{"compound": "orthorhombic Ba1 Ge1 Ni1(100) slab", "space_group": "No. 62", "system": "8.8 Å film", "method": "r2SCAN", "electronic density of states near the Fermi level (within about 0.2 eV) [states/eV per atom]": 0.753}
{"compound": "cubic Co3 Mn1 Se4", "space_group": "No. 215", "system": "Fe atom occupying a Mn lattice site (Fe_Mn), 1 in 4", "method": "PBEsol", "a [Å]": 5.197, "mean dopant–neighbour distance over the 10 closest atoms [Å]": 2.470, "relative change in mean atomic volume [%]": 0.256}
{"compound": "monoclinic Al2 O7 V2", "space_group": "No. 15", "system": "neutral vanadium vacancy (Vac_V), 44-atom cell", "method": "HSE06", "remark": "doubtful", "calculated largest energy gap near the Fermi level [eV]": 0.962}
{"compound": "orthorhombic O2 Pd1 Rb2(010) slab", "space_group": "No. 36", "system": "5.6 Å film", "method": "WC", "VBM depth below vacuum [eV]": 0.70}